Calculated properties

amorphous GeO2, one H2 molecule, at one cell's lowest site, centred 2.72 Å from the nearest atom of the undisturbed glass, closest contact H to O 2.52 Å, at rest
functional: r²SCAN+rVV10
remark: a learned potential made the glass
highest harmonic frequency from the guest-only partial Hessian: 4300 1/cm
2nd largest harmonic wavenumber of the guest species with the host immobilized: 510 1/cm
3rd highest harmonic eigenfrequency of the guest with the glass immobilised: 350 1/cm
4th highest guest harmonic frequency in the frozen-host approximation: 190 1/cm
5th highest guest harmonic frequency in the frozen-host approximation: 170 1/cm
6th highest guest harmonic frequency in the frozen-host approximation: 130 1/cm

Hf2Si2O5N2 with an amorphous structure, one H2 molecule, static geometry at the minimum-energy site of one simulation cell, centre 2.5 Å from the closest atom of the guest-free glass, closest contact H···O = 2.47 Å
functional: r²SCAN+rVV10
remark: a learned potential made the glass
highest harmonic frequency from the guest-only partial Hessian: 4350 1/cm
2nd largest harmonic wavenumber of the guest species with the host immobilized: 570 1/cm
3rd highest harmonic eigenfrequency of the guest with the glass immobilised: 510 1/cm
4th highest guest harmonic frequency in the frozen-host approximation: 390 1/cm
5th highest guest harmonic frequency in the frozen-host approximation: 340 1/cm
6th highest guest harmonic frequency in the frozen-host approximation: 220 1/cm

SnO2 with an amorphous structure, one He atom, at one cell's bottleneck, in a ring of 4 Sn and 4 O atoms, centred 1.54 Å from the nearest atom of the undisturbed glass, closest contact He to O 1.95 Å, at the transition state
functional: r²SCAN+rVV10
remark: a learned potential made the glass; bonds of the glass change
highest harmonic frequency from the guest-only partial Hessian: 880 1/cm
2nd largest harmonic wavenumber of the guest species with the host immobilized: 450 1/cm

OH-containing amorphous SiO2 (OH/Si molar ratio 1/6, cell composition Si36O75H6), one Cl2 molecule, at one cell's bottleneck, in a ring of 10 Si and 10 O atoms, centred 1.65 Å from the nearest atom of the undisturbed glass, closest contact Cl to H 2.58 Å, at the transition state
functional: r²SCAN+rVV10
remark: the glass is a bond-switching model
highest harmonic frequency from the guest-only partial Hessian: 560 1/cm
2nd largest harmonic wavenumber of the guest species with the host immobilized: 210 1/cm
3rd highest harmonic eigenfrequency of the guest with the glass immobilised: 170 1/cm
4th highest guest harmonic frequency in the frozen-host approximation: 110 1/cm
5th highest guest harmonic frequency in the frozen-host approximation: 90 1/cm

As2Se3 with an amorphous structure, one CH4 molecule, at the saddle point of the hop through one cell's limiting aperture, centered 2.14 Å from the closest atom of the undeformed glass, nearest contact H–As 2.55 Å
functional: r²SCAN+rVV10
remark: a learned potential made the glass; one of the path's saddles is unconfirmed, so the barrier may be too low; a lower path may be missing
highest harmonic frequency from the guest-only partial Hessian: 3150 1/cm
2nd largest harmonic wavenumber of the guest species with the host immobilized: 3140 1/cm
3rd highest harmonic eigenfrequency of the guest with the glass immobilised: 3110 1/cm
4th highest guest harmonic frequency in the frozen-host approximation: 2990 1/cm
5th highest guest harmonic frequency in the frozen-host approximation: 1520 1/cm
6th highest guest harmonic frequency in the frozen-host approximation: 1510 1/cm

MgAl2O4 with an amorphous structure, one Kr atom, static geometry at the minimum-energy site of one simulation cell, centre 2.56 Å from the closest atom of the guest-free glass, closest contact Kr···O = 2.85 Å
functional: r²SCAN+rVV10
remark: a learned potential made the glass
highest harmonic frequency from the guest-only partial Hessian: 150 1/cm
2nd largest harmonic wavenumber of the guest species with the host immobilized: 120 1/cm
3rd highest harmonic eigenfrequency of the guest with the glass immobilised: 110 1/cm

amorphous InGaZnO4, one N2 molecule, at one cell's lowest site, centred 2.47 Å from the nearest atom of the undisturbed glass, closest contact N to Zn 2.47 Å, at rest
functional: r²SCAN+rVV10
remark: a learned potential made the glass
highest harmonic frequency from the guest-only partial Hessian: 2430 1/cm
2nd largest harmonic wavenumber of the guest species with the host immobilized: 280 1/cm
3rd highest harmonic eigenfrequency of the guest with the glass immobilised: 230 1/cm
4th highest guest harmonic frequency in the frozen-host approximation: 190 1/cm
5th highest guest harmonic frequency in the frozen-host approximation: 160 1/cm
6th highest guest harmonic frequency in the frozen-host approximation: 130 1/cm

WO3 with an amorphous structure, one Ar atom, static geometry at the minimum-energy site of one simulation cell, centre 3.2 Å from the closest atom of the guest-free glass, closest contact Ar···O = 3.26 Å
functional: r²SCAN+rVV10
remark: a learned potential made the glass; bonds of the glass change; its cells are open ones, with large voids; counted from a lower form of the glass
highest harmonic frequency from the guest-only partial Hessian: 70 1/cm
2nd largest harmonic wavenumber of the guest species with the host immobilized: 50 1/cm

GeSe with an amorphous structure, one He atom, at the saddle point of the hop through one cell's limiting aperture, centered 2.15 Å from the closest atom of the undeformed glass, nearest contact He–Se 2.60 Å
functional: r²SCAN+rVV10
remark: a learned potential made the glass
highest harmonic frequency from the guest-only partial Hessian: 470 1/cm
2nd largest harmonic wavenumber of the guest species with the host immobilized: 300 1/cm

amorphous SiOₓ with x = 1.75 (modelled as Si40O70), one N2 molecule, at one cell's lowest site, centred 3.05 Å from the nearest atom of the undisturbed glass, closest contact N to O 3.08 Å, at rest
functional: r²SCAN+rVV10
remark: the glass is a bond-switching model
highest harmonic frequency from the guest-only partial Hessian: 2490 1/cm
2nd largest harmonic wavenumber of the guest species with the host immobilized: 110 1/cm
3rd highest harmonic eigenfrequency of the guest with the glass immobilised: 100 1/cm
4th highest guest harmonic frequency in the frozen-host approximation: 90 1/cm
5th highest guest harmonic frequency in the frozen-host approximation: 50 1/cm

Sc2O3 with an amorphous structure, one H2 molecule, at one cell's bottleneck, in a ring of 4 Sc and 4 O atoms, centred 1.4 Å from the nearest atom of the undisturbed glass, closest contact H to O 1.59 Å, at the transition state
functional: r²SCAN+rVV10
remark: a learned potential made the glass; bonds of the glass change; for the intact gas, which may also react with the glass; a lower path may be missing
highest harmonic frequency from the guest-only partial Hessian: 3540 1/cm
2nd largest harmonic wavenumber of the guest species with the host immobilized: 1470 1/cm
3rd highest harmonic eigenfrequency of the guest with the glass immobilised: 1070 1/cm
4th highest guest harmonic frequency in the frozen-host approximation: 830 1/cm
5th highest guest harmonic frequency in the frozen-host approximation: 710 1/cm

GeS2 with an amorphous structure, one HF molecule, at the saddle point of the hop through one cell's limiting aperture, centered 2.37 Å from the closest atom of the undeformed glass, nearest contact H–S 2.02 Å
functional: r²SCAN+rVV10
remark: a learned potential made the glass
highest harmonic frequency from the guest-only partial Hessian: 3420 1/cm
2nd largest harmonic wavenumber of the guest species with the host immobilized: 600 1/cm
3rd highest harmonic eigenfrequency of the guest with the glass immobilised: 530 1/cm
4th highest guest harmonic frequency in the frozen-host approximation: 220 1/cm
5th highest guest harmonic frequency in the frozen-host approximation: 110 1/cm